Relaxed structures from a DFT study of Ta(NMe2)5 adsorbed on bare hexagonal La2O3(0001)

They can include metastable forms and reference structures, such as a clean host or a free molecule. Learned potentials proposed many of the starting structures, and made any amorphous part.

A slab (C10H30La36N5O54Ta), relaxed in r2SCAN+rVV10 with the first 45 atoms held:
136
Lattice="11.7859 0 0 -5.893 10.2069 0 0 0 34" pbc="T T F"
O 1.963 1.134 5
O 5.891 1.134 5
O 9.82 1.134 5
O -0.001 4.536 5
O 3.927 4.536 5
O 7.856 4.536 5
O -1.966 7.938 5
O 1.963 7.938 5
O 5.891 7.938 5
La -0.001 2.267 5.603
La 3.928 2.267 5.603
La 7.856 2.267 5.603
La -1.965 5.67 5.603
La 1.963 5.67 5.603
La 5.892 5.67 5.603
La -3.93 9.072 5.603
La -0.001 9.072 5.603
La 3.928 9.072 5.603
O 3.926 0 7.106
O 7.855 0 7.106
O 11.784 0 7.106
O 1.962 3.402 7.106
O 5.891 3.402 7.106
O 9.819 3.402 7.106
O -0.002 6.805 7.106
O 3.926 6.805 7.106
O 7.855 6.805 7.106
La 1.96 1.131 8.585
La 5.888 1.131 8.585
La 9.817 1.131 8.585
La -0.005 4.533 8.585
La 3.924 4.533 8.585
La 7.853 4.533 8.585
La -1.969 7.936 8.585
La 1.96 7.936 8.585
La 5.888 7.936 8.585
O -0.004 2.265 9.241
O 3.924 2.265 9.241
O 7.853 2.265 9.241
O -1.968 5.668 9.241
O 1.96 5.668 9.241
O 5.889 5.668 9.241
O -3.933 9.07 9.241
O -0.004 9.07 9.241
O 3.924 9.07 9.241
O 9.78 1.14 11.04
O 5.916 1.168 11.021
O 3.869 4.529 11.007
O 7.874 4.459 11.023
O 0.025 4.571 11.004
O 1.979 7.902 10.997
O 1.974 1.102 11.056
O -2.002 7.926 11.062
O 5.907 8.018 11.16
La 0.008 9.081 11.649
La 7.848 2.239 11.747
La -0.007 2.288 11.718
La 3.935 2.264 11.687
La -1.974 5.635 11.666
La 5.888 5.639 11.665
La 1.963 5.675 11.672
La -3.883 9.093 11.749
La 3.863 9.099 11.69
O 4.128 0.042 13.093
O 5.728 3.548 13.097
O 7.827 6.51 13.112
O 3.983 6.795 13.149
O 1.869 10.001 13.072
O -0.057 6.83 13.201
O 1.831 3.313 13.302
O -1.685 3.478 13.262
O -0.12 0.453 13.407
La 5.799 7.87 14.536
La 5.836 1.058 14.583
La 7.83 4.619 14.629
La -1.889 7.903 14.573
O -3.942 9.016 14.555
O 7.829 2.252 14.699
La 3.94 4.52 14.666
La 0.003 4.615 14.68
La 1.937 7.985 14.652
La 1.947 1.153 14.794
La 9.888 1.177 14.872
O 3.958 2.236 15.212
O 1.978 5.731 15.15
O 3.915 9.074 15.197
O -2.004 5.722 15.298
O 5.871 5.697 15.342
O -0.024 9.063 15.364
O 0.165 2.49 16.008
H 9.468 3.373 16.753
H -3.038 9.017 16.804
H 2.139 4.202 16.903
H 6.82 8.209 16.98
H -1.089 4.773 17.132
H 5.336 9.21 17.073
H 3.331 0.48 17.236
H 8.063 2.403 17.227
N 1.266 0.052 17.367
H 3.814 3.772 17.362
H 8.389 0.004 17.491
N 9.946 1.455 17.515
C 9.102 2.645 17.492
C 6.335 9.06 17.491
C -3.234 9.861 17.481
C 2.763 3.81 17.707
H 0.374 5.605 17.724
Ta 0.342 1.929 17.918
C -0.489 4.976 18.016
N 2.336 2.504 18.138
C 9.178 0.395 18.161
H 3.92 9.764 18.444
H 9.096 3.178 18.454
H 2.74 4.553 18.519
H 6.215 8.727 18.529
H -2.957 9.502 18.482
H -1.128 5.612 18.648
N -0.09 3.779 18.716
H 4.276 1.901 18.753
H 8.666 0.744 19.067
C 3.26 2.05 19.156
H 2.94 1.119 19.615
N -0.008 1.115 19.775
H 1.173 4.963 19.938
H -4.366 9.878 19.864
H 3.349 2.796 19.962
C 0.419 4.169 20.022
H 10.11 2.336 20.177
C 0.73 0.086 20.474
H 0.873 3.324 20.535
C 10.694 1.543 20.641
H -0.388 4.569 20.652
H 5.968 9.463 20.786
H 10.022 0.708 20.884
H 1.186 0.485 21.394
H -0.702 1.921 21.598

A slab (C10H30La36N5O54Ta), relaxed in r2SCAN+rVV10 with the first 45 atoms held:
136
Lattice="11.7859 0 0 -5.893 10.2069 0 0 0 34" pbc="T T F"
O 1.963 1.134 5
O 5.891 1.134 5
O 9.82 1.134 5
O -0.001 4.536 5
O 3.927 4.536 5
O 7.856 4.536 5
O -1.966 7.938 5
O 1.963 7.938 5
O 5.891 7.938 5
La -0.001 2.267 5.603
La 3.928 2.267 5.603
La 7.856 2.267 5.603
La -1.965 5.67 5.603
La 1.963 5.67 5.603
La 5.892 5.67 5.603
La -3.93 9.072 5.603
La -0.001 9.072 5.603
La 3.928 9.072 5.603
O 3.926 0 7.106
O 7.855 0 7.106
O 11.784 0 7.106
O 1.962 3.402 7.106
O 5.891 3.402 7.106
O 9.819 3.402 7.106
O -0.002 6.805 7.106
O 3.926 6.805 7.106
O 7.855 6.805 7.106
La 1.96 1.131 8.585
La 5.888 1.131 8.585
La 9.817 1.131 8.585
La -0.005 4.533 8.585
La 3.924 4.533 8.585
La 7.853 4.533 8.585
La -1.969 7.936 8.585
La 1.96 7.936 8.585
La 5.888 7.936 8.585
O -0.004 2.265 9.241
O 3.924 2.265 9.241
O 7.853 2.265 9.241
O -1.968 5.668 9.241
O 1.96 5.668 9.241
O 5.889 5.668 9.241
O -3.933 9.07 9.241
O -0.004 9.07 9.241
O 3.924 9.07 9.241
O 9.769 1.138 11.025
O 5.929 1.186 11.012
O 3.882 4.527 10.984
O 7.864 4.492 11.027
O 0.012 4.576 11.006
O 2.003 7.888 11.023
O 1.987 1.117 11.053
O -2.041 7.909 11.149
O 5.903 7.966 11.09
La -0.018 2.279 11.649
La 3.952 2.279 11.672
La 7.862 2.267 11.738
La -1.977 5.605 11.688
La 5.866 5.638 11.713
La 1.973 5.654 11.673
La -3.963 9.114 11.748
La 0.021 9.087 11.659
La 3.92 9.094 11.701
O 4.184 0.094 13.101
O -0.118 0.22 13.08
O -1.785 3.436 13.109
O 1.875 10.027 13.071
O 1.947 3.345 13.212
O 5.691 3.599 13.243
O -0.003 6.859 13.195
O 4.047 6.632 13.297
O 7.596 6.442 13.373
O -3.896 9.086 14.529
La 5.828 1.057 14.616
La 9.9 1.141 14.571
La 1.929 1.221 14.585
La -1.86 7.9 14.566
La 1.943 7.917 14.638
O 7.842 2.244 14.737
La -0.008 4.502 14.663
La 3.898 4.494 14.745
La 7.824 4.58 14.842
La 5.914 7.877 14.756
O 3.936 9.094 15.055
O 1.926 5.642 15.23
O -1.946 5.67 15.243
O 3.898 2.191 15.285
O -0.001 2.266 15.378
O -0.007 9.028 15.357
O 5.772 5.639 15.96
H 3.779 7.687 16.717
H -5.428 9.922 16.77
H 8.95 3.179 16.909
H -3.203 8.964 16.869
H -3.016 7.187 17.01
H 7.196 2.929 17.142
N 6.793 7.893 17.262
C -3.553 8.06 17.398
H 3.678 2.884 17.475
H 3.337 4.635 17.547
H 2.413 6.853 17.507
C 8.094 3.36 17.589
C 6.193 9.177 17.582
H -1.828 5.316 17.662
C 3.343 7.423 17.681
H 5.117 9.102 17.729
N 7.928 4.768 17.879
Ta 6.085 5.834 17.982
C 3.777 3.79 18.087
H 3.05 8.375 18.157
N 5.166 4.048 18.429
C -2.587 5.217 18.45
H -3.248 8.18 18.45
H 8.332 2.777 18.492
N 4.276 6.683 18.487
H -5.158 9.64 18.479
H 5.532 2.001 18.851
H 3.164 3.647 18.989
H -2.697 6.173 18.951
H -2.211 4.492 19.184
C 5.598 2.996 19.323
H 6.62 3.143 19.657
H 2.694 5.926 19.664
C 3.662 6.434 19.779
N 6.728 6.376 19.86
H 5.752 8.236 19.873
H 4.958 2.959 20.218
H 3.461 7.377 20.309
H 7.708 4.595 20.417
H 4.306 5.816 20.403
C 6.454 7.662 20.471
H -4.414 8.257 20.602
C 7.4 5.548 20.839
H 8.297 6.04 21.247
H 6.02 7.534 21.474
H 6.738 5.34 21.693

A slab (C10H30La36N5O54Ta), relaxed in r2SCAN+rVV10 with the first 45 atoms held:
136
Lattice="11.7859 0 0 -5.893 10.2069 0 0 0 34" pbc="T T F"
O 1.963 1.134 5
O 5.891 1.134 5
O 9.82 1.134 5
O -0.001 4.536 5
O 3.927 4.536 5
O 7.856 4.536 5
O -1.966 7.938 5
O 1.963 7.938 5
O 5.891 7.938 5
La -0.001 2.267 5.603
La 3.928 2.267 5.603
La 7.856 2.267 5.603
La -1.965 5.67 5.603
La 1.963 5.67 5.603
La 5.892 5.67 5.603
La -3.93 9.072 5.603
La -0.001 9.072 5.603
La 3.928 9.072 5.603
O 3.926 0 7.106
O 7.855 0 7.106
O 11.784 0 7.106
O 1.962 3.402 7.106
O 5.891 3.402 7.106
O 9.819 3.402 7.106
O -0.002 6.805 7.106
O 3.926 6.805 7.106
O 7.855 6.805 7.106
La 1.96 1.131 8.585
La 5.888 1.131 8.585
La 9.817 1.131 8.585
La -0.005 4.533 8.585
La 3.924 4.533 8.585
La 7.853 4.533 8.585
La -1.969 7.936 8.585
La 1.96 7.936 8.585
La 5.888 7.936 8.585
O -0.004 2.265 9.241
O 3.924 2.265 9.241
O 7.853 2.265 9.241
O -1.968 5.668 9.241
O 1.96 5.668 9.241
O 5.889 5.668 9.241
O -3.933 9.07 9.241
O -0.004 9.07 9.241
O 3.924 9.07 9.241
O 1.897 1.118 11.023
O 5.915 1.069 11.014
O 9.833 1.171 10.985
O 0.024 4.498 11.005
O 1.918 7.947 11.028
O -1.939 7.975 11.026
O 7.826 4.518 11.051
O 3.937 4.611 11.146
O 5.907 7.908 11.088
La -1.951 5.672 11.649
La 3.925 2.237 11.659
La 7.851 2.235 11.672
La -0.023 2.261 11.674
La 1.91 5.706 11.687
La 5.941 5.671 11.748
La -3.911 9.062 11.701
La -0.007 9.062 11.739
La 3.911 9.104 11.713
O 3.809 0.162 13.072
O 5.842 3.13 13.102
O -0.065 6.622 13.11
O -3.685 6.789 13.081
O 8.126 0.071 13.243
O 2.012 3.374 13.195
O 9.775 3.44 13.209
O 5.682 10.179 13.297
O 3.741 7.204 13.374
O 5.883 5.629 14.538
La 1.954 1.155 14.638
La 5.854 1.223 14.615
La 3.838 4.459 14.571
La 7.945 4.517 14.586
La -2.003 7.859 14.57
La 9.795 1.176 14.743
La -0.03 4.556 14.663
O -0.018 9.092 14.729
La 2.014 7.94 14.841
La 5.824 7.946 14.76
O -3.917 9.047 15.06
O -0.01 2.309 15.223
O 1.95 5.65 15.247
O 7.8 2.327 15.285
O 3.889 2.288 15.359
O -1.971 5.666 15.379
O 3.954 9.191 15.957
H -5.063 9.896 16.714
H 7.366 6.536 16.793
H 5.421 5.102 16.881
H 0.229 7.686 16.906
H 3.79 5.833 17.015
H 0.893 9.329 17.137
N 5.392 7.188 17.271
C 4.813 5.859 17.407
H 0.795 1.292 17.498
H 10.202 1.61 17.544
H 8.517 2.196 17.476
C 6.803 7.062 17.598
C 0.815 8.337 17.586
C 0.82 0.202 17.676
H 1.574 5.742 17.667
H -4.507 8.031 17.736
N 2.116 7.774 17.878
Ta 3.964 8.834 17.982
C 9.251 1.652 18.085
H -4.103 10.184 18.154
N 8.774 0.321 18.424
H 4.76 5.536 18.458
C 1.866 6.452 18.453
H 6.981 6.463 18.502
H 0.191 8.425 18.488
N 5.605 9.976 18.484
H 6.813 1.027 18.823
H 9.437 2.251 18.99
H 2.747 6.07 18.958
H 1.048 6.493 19.185
C 7.638 0.479 19.307
H 1.361 9.729 19.647
H -0.146 1.52 19.657
C -0.194 0.428 19.774
H 6.201 7.93 19.888
N 4.102 8.015 19.864
H 7.916 1.061 20.2
H 0.722 0.129 20.304
H 10.735 0.185 20.399
H 2.069 8.069 20.414
C 5.349 7.611 20.482
H 5.405 6.518 20.615
C 3.044 7.853 20.84
H 3.015 6.831 21.248
H 5.45 8.053 21.484
H 3.197 8.53 21.694

A slab (C10H30La36N5O54Ta), relaxed in r2SCAN+rVV10 with the first 45 atoms held:
136
Lattice="11.7859 0 0 -5.893 10.2069 0 0 0 34" pbc="T T F"
O 1.963 1.134 5
O 5.891 1.134 5
O 9.82 1.134 5
O -0.001 4.536 5
O 3.927 4.536 5
O 7.856 4.536 5
O -1.966 7.938 5
O 1.963 7.938 5
O 5.891 7.938 5
La -0.001 2.267 5.603
La 3.928 2.267 5.603
La 7.856 2.267 5.603
La -1.965 5.67 5.603
La 1.963 5.67 5.603
La 5.892 5.67 5.603
La -3.93 9.072 5.603
La -0.001 9.072 5.603
La 3.928 9.072 5.603
O 3.926 0 7.106
O 7.855 0 7.106
O 11.784 0 7.106
O 1.962 3.402 7.106
O 5.891 3.402 7.106
O 9.819 3.402 7.106
O -0.002 6.805 7.106
O 3.926 6.805 7.106
O 7.855 6.805 7.106
La 1.96 1.131 8.585
La 5.888 1.131 8.585
La 9.817 1.131 8.585
La -0.005 4.533 8.585
La 3.924 4.533 8.585
La 7.853 4.533 8.585
La -1.969 7.936 8.585
La 1.96 7.936 8.585
La 5.888 7.936 8.585
O -0.004 2.265 9.241
O 3.924 2.265 9.241
O 7.853 2.265 9.241
O -1.968 5.668 9.241
O 1.96 5.668 9.241
O 5.889 5.668 9.241
O -3.933 9.07 9.241
O -0.004 9.07 9.241
O 3.924 9.07 9.241
O 1.956 1.126 11.013
O 5.894 1.129 11.037
O 9.817 1.137 11.026
O 0.005 4.529 11.021
O 3.92 4.539 11.034
O 7.85 4.527 11.03
O -1.975 7.944 11.025
O 1.954 7.93 11.033
O 5.896 7.938 11.025
La 0.002 2.263 11.681
La 3.917 2.262 11.684
La 7.857 2.264 11.686
La -1.963 5.668 11.678
La 1.954 5.666 11.687
La 5.889 5.67 11.683
La -3.933 9.077 11.683
La -0.009 9.065 11.685
La 3.925 9.07 11.677
O -0.053 6.781 13.127
O 3.902 0.025 13.159
O 11.768 0.002 13.177
O -1.935 3.414 13.166
O 1.968 3.355 13.163
O 5.872 3.406 13.172
O 3.947 6.837 13.156
O 7.862 6.791 13.172
O 1.986 10.185 13.155
La -1.982 7.915 14.648
La 1.972 7.95 14.635
La 1.973 1.137 14.698
La 5.886 1.131 14.651
La 9.839 1.124 14.663
La -0.027 4.525 14.652
La 3.931 4.525 14.658
La 7.848 4.539 14.677
La 5.88 7.942 14.668
O 7.868 2.262 15.224
O 1.944 5.68 15.176
O -0.014 9.048 15.197
O 0.003 2.267 15.303
O 3.948 2.269 15.298
O -1.976 5.66 15.299
O 5.88 5.675 15.273
O -3.933 9.063 15.272
O 3.922 9.072 15.303
H 7.106 0.672 17.101
H 2.725 4.496 17.22
H 5.35 0.426 17.405
H 2.618 0.372 17.486
H 4.47 4.855 17.485
H 7.205 4.948 17.478
H 7.491 3.197 17.681
H 2.39 2.119 17.776
C 6.344 0.414 17.86
C 3.483 4.807 17.96
C 7.389 4.143 18.213
H 3.2 5.833 18.246
H 0.66 9.58 18.154
C 2.491 1.149 18.261
H 8.346 4.381 18.701
H 1.548 0.91 18.777
H -1.903 9.286 18.847
H 8.515 1.524 18.855
H 5.866 6.16 18.93
N 6.404 1.323 18.973
H 1.398 3.674 19.105
N 3.51 3.921 19.092
N 3.615 1.146 19.172
N 6.3 4.094 19.165
C 7.719 1.293 19.58
Ta 4.969 2.611 19.614
C 6.086 5.424 19.717
C -2.061 10.003 19.666
C 2.232 3.933 19.775
H 7.935 0.294 19.988
H 2.021 4.934 20.181
H 6.989 5.772 20.24
H -2.938 9.653 20.231
H -1.192 9.962 20.325
H 7.793 2.015 20.394
H 5.257 5.426 20.426
H 2.223 3.224 20.604
N 5.015 2.574 21.596
H 3.263 1.432 21.819
H 6.775 3.709 21.783
C 4.028 1.91 22.429
C 6.047 3.195 22.408
H 6.576 2.444 23.011
H 4.498 1.141 23.057
H 3.536 2.628 23.101
H 5.611 3.927 23.102
